Simulation summary

| Compound | Symmetry | Method | Enthalpy of formation [eV per atom] |
|---|---|---|---|
| LiReO₂F₄ | P4̄2₁m | r²SCAN+rVV10 | -2.46 |
| LaMn₂Si₂ | I4/mmm | DFT (r2SCAN) | -0.63 |
| Ir₃In₃B | P6̄2m | DFT (r2SCAN) | -0.30 |
| Ba₂RhIrSb₂ | P4̄m2 | r²SCAN+rVV10 | -0.69 |